Computed values

At the CCSD(T)//ωB97X-D3(BJ) level, the gas-phase ion-pair formation e⁻ + ZrCpF → ZrF⁺ + Cp⁻ + e⁻ (remark: not checked against measurements) shows a thermodynamic threshold (T = 0 K) of 9.69 eV.
According to ωB97M-V//ωB97X-D3(BJ), the gas-phase dissociative ionization e⁻ + Co(SiCl3)(CO)4 → Co(SiCl3)(CO)3⁺ + CO + 2 e⁻ (remark: not checked against measurements; far from the other functionals; the double hybrid and the other functionals disagree) has a thermodynamic threshold (T = 0 K) of 8.69 eV.
At the r2SCAN-D4//ωB97X-D3(BJ) level, the gas-phase dissociative electron attachment e⁻ + GeH3(OiPr) → GeH3 + OiPr⁻ (remark: not checked against measurements) shows a thermodynamic threshold (T = 0 K) of 1.82 eV.
According to B2GP-PLYP-D3(BJ)//ωB97X-D3(BJ), the gas-phase dissociative ionization e⁻ + ZrCl3(NHtBu) → ZrCl3⁺ + NHtBu + 2 e⁻ (remark: not checked against measurements) has a thermodynamic threshold (T = 0 K) of 12.13 eV.